Hf0.5Zr0.5O2:Ga (Pca2₁, 6.25% cation-site substitution, 1.56% of O sites vacant for charge balance), coherent with the (001) plane of the polar phase at +2% biaxial strain, in its own most stable orientation, one SQS supercell (Hf15Zr15Ga2O63) / r2SCAN+rVV10 / volume per cation site 34.08 Å³ / mean in-plane stress (positive if tensile) 5.5 GPa
cubic Mo (Im-3m), Hf on a lattice site / LAK + defect scattering theory / residual resistivity in the dilute limit 1.20 μΩ cm per at.%
hydroxylated monoclinic ZrO2(-111), with 4.5 bridging OH per nm², etch step HCl(g) → Cl (on 1 Zr) + H (on 1 O) (HCl splitting its H-Cl bond, starting over Zr and O), 1.33 nm² slab model / rev-vdW-DF2//r2SCAN+rVV10 (remark: not checked against measurements) / reaction energy (from the separated reactants to the product) -1.37 eV
(10-10)-oriented 180° domain wall in BN with the wurtzite structure, zigzag inversion domain boundary IDB* / PBEsol (remark: not checked against measurements) / wall energy 825.3 mJ/m² / barrier for the whole wall to move one step 1587.8 mJ/m² / change in polarization across the wall 426.7 μC/cm²
In-Ga-Zn oxide (amorphous, 1:1:2 metal atomic ratio), In atom (neighbours O at 2.05, 2.12, 2.16, 2.24, 2.25 and 2.33 Å; nearest metal Zn at 3.01 Å; 4.72 Å from the defect) at an O vacancy holding two H (charge +1; as H2; the missing O was bonded to 2 In and 2 Zn; nearest metals In at 2.1 Å, Zn at 2.3 Å, In at 2.6 Å, Zn at 3.0 Å and Ga at 3.4 Å) / LAK on r2SCAN geometries (remark: not checked against measurements; a learned potential made the glass; it may ionize in a larger cell; the isotropic part lacks core polarization; this form is never the stable one in HSE06) / isotropic ¹¹⁵In hyperfine coupling 149 MHz / principal ¹¹⁵In hyperfine value (smallest in size) 146 MHz / principal ¹¹⁵In hyperfine value (middle in size) 147 MHz / principal ¹¹⁵In hyperfine value (largest in size) 155 MHz
4H-SiC, Au at an interstitial site, net spin moment: 0 μB for charge +1, 1 μB for charge 0, metastable defect configuration for charge +1 / DD-r2SCAN + one-dimensional multiphonon theory with HSE06 coupling (remark: one charge is never the lowest (negative U); depends on where the coupling is taken; such values missed their lab check badly, and real capture can be far faster) / direct multiphonon capture cross-section at 300 K (hole capture at charge 0) 2.2e-22 cm²
hexagonal Nb5Ge3B (P6_3/mcm), r2SCAN-relaxed structure / r2SCAN+SOC + Boltzmann transport with a constant mean free path (remark: not checked against measurements) / transverse orbital magnetoresistance Δρ/ρ (averaged over three axes, with field times mean free path at 100 T nm) 4.1 % / transverse orbital magnetoresistance Δρ/ρ (averaged over three axes, with field times mean free path at 1000 T nm) 86 % / longitudinal orbital magnetoresistance Δρ/ρ (averaged over three axes, with field times mean free path at 100 T nm) 1.7 % / longitudinal orbital magnetoresistance Δρ/ρ (averaged over three axes, with field times mean free path at 1000 T nm) 24 %
cubic GaAs (F-43m), compression ∥ [110], all other σij = 0 / PBEsol (remark: past the first instability in r2SCAN) / true compressive stress (at 15.5% compressive strain) 20.6 GPa / true compressive stress (at 16% compressive strain) 20.6 GPa / true compressive stress (at 16.5% compressive strain) 20.4 GPa / true compressive stress (at 17% compressive strain) 19.5 GPa / true compressive stress (at 18% compressive strain) 15.1 GPa
gas-phase reaction InCl2(OtBu) → InCl(OtBu) + Cl / ωB97M(2)//PBE0-D3(BJ) (remark: not checked against measurements) / bond dissociation enthalpy at 298 K 366.1 kJ/mol
bare TiN(100), reaction CHO2* → CHO* + O* at a full inhibitor layer of HCOOH (bound by HCOOH → CHO2* + ½ H2; 5.6 per nm²), 1.78 nm² cell / transition-state theory on rev-vdW-DF2//r2SCAN+rVV10 (remark: r2SCAN+rVV10 missed its lab check on layers' densities and losses; the product can fall back, so it assumes a further step that takes 1 s; the products may lie far above their lowest places; with estimated vibrations) / log10 of the net rate per site in s⁻¹, ignoring competing reactions (150 °C) -26.9 / log10 of the net rate per site in s⁻¹, ignoring competing reactions (250 °C) -21.8 / log10 of the net rate per site in s⁻¹, ignoring competing reactions (350 °C) -18.4 / log10 of the net rate per site in s⁻¹, ignoring competing reactions (450 °C) -15.9
Cl_O defect in a-In-Ga-O (In/Ga = 1/5), at an O site with original Ga–O bond lengths of 1.89, 1.93, 2.06 and 2.28 Å / HSE06 (remark: a learned potential made the glass; not checked against measurements; one site in one model; includes a lasting rearrangement of the glass; a lower form of another sort isn't counted) / transition level below conduction band (+1/-1) -0.66 eV
dissociation of adsorbed SiHF2 into SiF2* and H* on Si-terminated TaSi2(10-12) / r2SCAN+rVV10//rev-vdW-DF2 (remark: the same calculation in rev-vdW-DF2 missed its lab check) / activation barrier from the adsorbed reactant 0.30 eV
amorphous Al2O3 surface with an OH density of 7.2 nm⁻², reaction [C6H4N3]* + MoCl5 → Cl* + [C6H4N3]MoCl4 at a full inhibitor layer of benzotriazole (bound by benzotriazole + OH* → C6H4N3* + H2O; 3.6 per nm²), cell footprint 1.11 nm², gas pressure set to 10 Pa / transition-state theory on optB88-vdW//r2SCAN+rVV10 (remark: not checked against measurements; from a constrained structure, not a true saddle; one patch of a glass that a learned potential made; the slab has a lower form; with estimated vibrations) / Arrhenius activation energy of the reaction from the adsorbed state (400 °C) 2.28 eV / log10 of the rate constant of the reaction from the adsorbed state in s⁻¹ (400 °C) -6.7 / log10 of the reaction probability per collision (400 °C) -18.0
an interstitial H2 molecule in amorphous In-Ga-Zn oxide (In:Ga:Zn = 1:3:6), mean over sites beside voids / HISS + transition-state theory with r2SCAN prefactors (remark: a learned potential made the glass; not checked against measurements) / log10 of the lowest-barrier hop's rate per second (charge 0, H2 moves to another place, at 100 °C) -1.7 / log10 of the lowest-barrier hop's rate per second (charge 0, H2 moves to another place, at 250 °C) 2.3 / log10 of the lowest-barrier hop's rate per second (charge 0, H2 moves to another place, at 400 °C) 4.4
a-SiO2 (4.1 Si-CH3/nm²), C atom (in a molecule with no bond to the surface; bonded to 2 H, N and C) of intact adsorbed (3-aminopropyl)triethoxysilane, adsorbed at a surface density of 0.69 × 10¹⁴ per cm² / r2SCAN on r2SCAN+rVV10 geometries (remark: one small patch, and a learned potential made the glass) / Bader charge of C (ground state) 0.44 e / Bader charge of C (with the core hole, counting its charge) -0.74 e / adsorbate's gain of Bader electrons with the core hole (which overstates the charge transfer) 0.06
cubic GaSb (F-43m), Zn substituting for Ga at the (110) antiphase boundary, defect charge -1, its bulk site taken as zero / HSE06 on r2SCAN geometries (VASP) (remark: not checked against measurements) / site energy (1.0 Å from the fault's middle, beside 1 Ga and 3 Sb) 0.229 eV / site energy (3.3 Å from the fault's middle, beside 4 Sb) -0.023 eV
a 3-atom Ni cluster on Si(111), with one CH3 on each top Si atom, lowest form found, unreacted with the surface / r2SCAN+rVV10 (remark: this method missed its lab check; an atom lies within the surface; may include a change of the surface itself; the flat form isn't level) / energy to detach one atom as an isolated adatom 1.92 eV
Ti at the Al(111)/Ti-terminated TiN(111) coincidence interface, area per solute 0.90 nm², supercell with 13:12 surface cells, rotation angle 16.1°, in-plane strains in TiN of -1.7% and -1.7% / PBEsol (remark: not checked against measurements; an idealized interface, with no sites tried inside the TiN; may depend on the cell's size) / segregation energy from a substitutional site in bulk Al (negative if bound) (most stable site) -0.20 eV
bare Pd(111), Cl atom (bonded to 3 Pd of the surface) of the adsorbed product of the step MoO2Cl2 → MoO2Cl* + Cl*, coverage 0.95 per nm² / r2SCAN+rVV10 (remark: the product may have lower forms) / bond length Cl-Pd (to the surface) 2.44 Å / height above the adsorbate-free surface's top heavy atom 1.8 Å
bare Ru(0001) surface, reaction RuCpEt(CO)2 → C9H9O2Ru* + H* (by C-H scission; RuCpEt(CO)2 = dicarbonyl(cyclopentadienyl)(ethyl)ruthenium) at a full inhibitor layer of (dimethylamino)trimethylsilane (bound by SiMe3(NMe2) → SiC5H14N* + ½ H2; 1.9 per nm²), slab cell with a surface area of 1.57 nm² / rev-vdW-DF2//r2SCAN+rVV10 (remark: not checked against measurements; the inhibitors move aside, over an unknown barrier) / reaction energy (from the separated reactants to the adsorbed products) -0.36 eV
amorphous InGaZnO4, In atom (bonded to 6 O; 3.74 Å from the defect) at an O vacancy (charge +2; the missing O was bonded to 1 In, 1 Ga and 2 Zn; nearest metals Zn at 2.2 Å, Zn at 2.4 Å, In at 2.4 Å, Ga at 3.0 Å and In at 3.6 Å) / HSE06 on r2SCAN geometries (remark: such values missed their lab check, which had only other elements; a learned potential made the glass; includes a lasting rearrangement of the glass; the sign means little, as η is near 1) / quadrupole coupling C_Q of ¹¹⁵In 165 MHz
pristine W(110), surface W atom (bonded to 10 W, and to F of the adsorbate; level with the adsorbate-free surface's top heavy atom; one of 4 alike) beside reacted NF3 (split into N (on W) and 3 × F (on W)), adsorbed at a surface density of 0.88 × 10¹⁴ per cm² / r2SCAN+rVV10 (remark: other products may be lower) / shortest bond length W-W 2.62 Å / longest bond length W-W 3.21 Å / bond length W-F (to the adsorbate) 2.12 Å
AlN(0001), with NH2 on three in four of the top Al atoms and NH3 on the rest, reaction N-H* + MoCl5 → N-MoCl4* + HCl, 1.00 nm² cell / HSE06-D3(BJ)//r2SCAN+rVV10 (remark: r2SCAN+rVV10 missed its lab check on barriers; a lower path may exist; a proton moves first, over the path's highest saddle; other bonds change too; the polar slab has an unscreened field) / transition-state energy (relative to the separated reactants, after a proton's move) -0.90 eV
precursor complex for the gas-phase MoCl4 + SiCl2 → Mo(SiCl3)Cl3 insertion, multiplicity = 3 / ωB97M-V//ωB97X-D3(BJ) (remark: not checked against measurements) / enthalpy at 298 K relative to the separated reactants -36.3 kJ/mol